DFT results

With optB88-vdW//r2SCAN+rVV10, we obtain for the reaction Hf(NO3)4 → Hf(NO3)3* + NO3* at a full inhibitor layer of aniline (bound by aniline + OH* → C6H6N* + H2O; 4.2 per nm²), less one molecule per cell, on OH-terminated amorphous HfO2 (6.7 OH nm⁻²) (1.19 nm² supercell) (remark: not checked against measurements; one patch of a glass that a learned potential made) a reaction energy (from the separated reactants to the adsorbed products) of -0.72 eV.

Calculations on MoO2Cl2 adsorbed on a full inhibitor layer of 1-octanethiol (bound by OctSH → C8H17S* + ½ H2; 5.6 per nm²) on clean TiN(100) surface (1.78 nm² supercell) with r2SCAN+rVV10 (remark: its electronic state is in doubt) yield a shortest distance from the molecule's Mo to an inhibitor's H of 2.96 Å, a height of the precursor's Mo above the undisturbed layer's top heavy atom of 3.1 Å and a net Bader charge of the adsorbed molecule of -0.16 e.